First-principles data

Task: estimate the DD-PBE0 on HSE06 geometries result for a silicon–germanium divacancy (v_Si–v_Ge) in zinc-blende SiGe (an ordered alloy, charge -3, spin 1/2, about C1 symmetry, nucleus: Ge with 3 Si at 2.42 to 2.45 Å, 3.41 Å from the atom with the most spin) (remark: sensitive to the k-mesh; the isotropic part lacks core polarization).
Answer: isotropic component of the germanium-73 hyperfine tensor -108 MHz and anisotropic ⁷³Ge hyperfine coupling constant b (A∥ = a + 2b) -4.98 MHz